C4H4O2 in P21, at 0.5 GPa by PBEsol+D3(BJ) => calculated band gap 3.48 eV